DFT results

VWCr [Cmcm] by r²SCAN -> DOS at E_F with SOC 0.44 per eV per atom, E_coh (SOC) 5.21 eV per atom